| crystal | system | functional | remark | lowest principal static dielectric constant | second-largest eigenvalue of the total (electronic + ionic) dielectric tensor | largest principal static dielectric constant |
|---|---|---|---|---|---|---|
| rutile cell of 16 TiO<sub>2</sub> formula units with 1 Ti replaced with La and 1 H inserted interstitially | lowest arrangement found, stress-free, space group P1, the ideal rutile cell's axes a ≤ b, single domain at 0 K and fixed strain | r2SCAN+rVV10 with PBEsol's Born charges and ε∞ | this method missed its lab check; the rutile cell is partly reconstructed; the rutile cell can't hold a distortion that may lower it; the cell is polar, so this may be a frozen ferroelectric's response; undoped rutile TiO2 comes out much too soft | 109 | 174 | 231 |
| SrTiO<sub>3</sub>–BaTiO<sub>3</sub> perovskite superlattice with (110) orientation | 3 and 1 cation planes in turn, stress-free, space group Pm, pseudocubic axes a ≤ b, single domain at 0 K and fixed strain | LDA | the same calculation in r2SCAN+rVV10 missed its lab check; a very soft mode makes the permittivity uncertain normal to the layers; functionals disagree over twofold along one direction; functionals disagree on how polar it is; the cell is polar, so this may be a frozen ferroelectric's response; omits the quantum motion that keeps real SrTiO3 non-polar | 458 | 1120 | 1840 |